According to HISS, SrAgTeF in P4/nmm, No. 129 has a calculated smallest valence-to-conduction band gap at the same k-point of 2.584 eV.
At the DFT-PBEsol level, LaIrAl3 in I4mm shows a min. optical phonon freq. at Γ (imag. as negative) of 68.58 cm⁻¹.
According to DFT-PBEsol, Sr2Ag4In3Al intermetallic in P-4m2, No. 115 has a near-Fermi-level density of states (DOS, window half-width ≈ 0.4 eV) of 0.497 states/eV per atom.
According to DFT-r2SCAN, the (110) surface of Ba5Zn4Ga in P4/mmm (5.6 Å film) has a surface energy per unit area of 0.46 J/m^2.
According to DFT-HSE06, palladium at the platinum position (Pd_Pt) in V7Pt intermetallic in Im-3m, No. 229 (substitution level 1/4) has a near-Fermi-level density of states (DOS, window half-width ≈ 0.4 eV) of 0.793 states/eV per atom.
According to optB86b-vdW, selenium at the sulfur position (Se_S) (site 6 of 8) in hafnium zirconium tantalum sulfide Hf2ZrTaS8 in Cm, No. 8 (substitution level 1/16) has a near-Fermi-level density of states (DOS, window half-width ≈ 0.4 eV) of 0.290 states/eV per atom.
According to HSEsol, Fe2PtNi in I-4m2 has a net spin moment of 1.94 μB/atom.
At the HSE06+D3(BJ) level, a freestanding sheet of W2S3Te in C2/m, No. 12 (2-layer) shows a calculated smallest valence-to-conduction band gap at the same k-point of 2.010 eV and a direction-averaged hole mass mh (harmonic mean) of 0.679 m_e.
According to optB88-vdW, a neutral phosphorus monovacancy (V_P) (next to 1 Pd and 3 Si) in PdSi2P3 in Imm2, No. 44 (cell size N_atoms = 30) (remark: doubtful: the average over energy may be far from the value at the Fermi level itself, and can even change the other way) has a near-Fermi-level density of states (DOS, window half-width ≈ 0.4 eV) of 0.235 states/eV per atom.
At the rev-vdW-DF2 level, a neutral Hf-on-Co antisite in HfCoP in Pnma (24-atom cell) (remark: doubtful) shows a net spin magnetic moment per cell of 0.003 μ_B and a maximum spin magnetic moment on a single atom of 0.001 μ_B.
At the DFT-PBEsol level, indium at the cadmium position (In_Cd) (site 4 of 4) in cadmium zinc oxide CdZnO2 in Cm, No. 8 (substitution level 1/8) shows an a-axis length of 22.83 Å, a lattice constant b of 3.387 Å, a c of 5.931 Å, an avg. dopant–NN distance (4 neighbors) of 2.088 Å and a relative change in mean atomic volume of 0.431 %.
At the DFT-r2SCAN level, a neutral selenium monovacancy (V_Se) in YSeF (yttrium fluoroselenide) in P4/nmm, No. 129 (cell size N_atoms = 24) shows a net spin magnetic moment per cell of 0.074 μ_B and a maximum spin magnetic moment on a single atom of 0.004 μ_B.
At the HSEsol level, a (010) slab of Cd3Hg2Se2Te3 in Cm, No. 8 (9.0 Å thick) shows a calculated smallest valence-to-conduction band gap at the same k-point of 1.688 eV.
According to r2SCAN+SOC, a neutral sulfur monovacancy (V_S) in Zr4C2SbS in P-6m2, No. 187 (cell size N_atoms = 32) has a near-Fermi-level density of states (DOS, window half-width ≈ 0.4 eV) of 0.397 states/eV per atom.
At the DFT-r2SCAN level, a neutral Se interstitial in ScGeSe in P4/nmm (24-atom cell, from the pure elements) shows a ΔEf of 1.13 eV.
At the DFT-PBEsol level, MgAg5Ga6 intermetallic in C2/m, No. 12 shows a near-Fermi-level density of states (DOS, window half-width ≈ 0.4 eV) of 0.319 states/eV per atom.
According to DFT-HSE06, a thin film exposing the (0001) face of NbAu4 intermetallic (slab thickness ca. 12 Å, Miller indices {111} referred to the underlying cubic lattice) has a near-Fermi-level density of states (DOS, window half-width ≈ 0.2 eV) of 0.372 states/eV per atom.
According to DFT-r2SCAN, the (110) surface of YHfIr2 in P4/mmm (6.8 Å film) has a surface energy per unit area of 1.69 J/m^2.
According to DFT-r2SCAN, a (100) slab of Ag3Cu intermetallic in P4/nmm, No. 129 (8.5 Å thick) has a vacuum work function of 4.26 eV.
At the HSE03+SOC level, the (110) surface of BaCa2Au2 in Cmc21 (8.3 Å film) shows a calculated energy gap of 0.00 eV.
According to DFT-r2SCAN, a (010) slab of SrZnSn2 intermetallic in P21/m, No. 11 (9.0 Å thick) (remark: doubtful: the reference from which the result counts may be unsound) has a surface energy per unit area of 0.59 J/m^2.
At the BEEF-vdW level, the (100) surface of Ba5Se4Te in Immm (9.4 Å film) shows an electron affinity χ of 2.52 eV.
According to DFT-PBEsol, a neutral iridium monovacancy (V_Ir) in Mg2NbIr intermetallic in F-43m, No. 216 (64-atom supercell, elemental reference states) has a ΔEf of 5.21 eV.
According to DFT-PBEsol, Ga4Al4As6BiSb in Pm, No. 6 has an enthalpy of formation of -0.23 eV/atom.